DFT results

[r2SCAN+rVV10] bare α-Al2O3(0001), surface Al atom (bonded to 5 O; 0.6 Å below the adsorbate-free surface's top heavy atom) beside reacted ZnMe2 (split into CH3Zn (on O) and CH3 (on Al)), coverage 0.73 per nm² (remark: other products may be lower): shortest Al-O bond distance = 1.72 angstrom, distance from Al to its farthest bonded O neighbor = 2.21 angstrom